DFT results

hexagonal Sc2InN (P63/mmc), NM calculation by r2SCAN → density 5.28 g/cm³, cohesive energy 5.06 eV/atom, states at Fermi level 0.811 per eV per atom
tetragonal CeIrGeO (P4/nmm) by r2SCAN → density 10.09 g/cm³, energy above competing phases -12 meV/atom, cohesive energy 6.43 eV/atom, states at Fermi level 0.55 per eV per atom